First-principles data

* a Ga vacancy near the interface of amorphous Al2O3 on amorphous InGaZnO4, 0.4 Å into the amorphous InGaZnO4 from interface 1: HISS (remark: one site in one model; a metastable level in HSE06; the glass itself may hold the carrier; includes a wider rearrangement of the stack; the same calculation in HSE06 missed its lab check) transition level above valence band of amorphous InGaZnO4 (+1/0) 2.86 eV, transition level above valence band of amorphous InGaZnO4 (-1/-2) 3.14 eV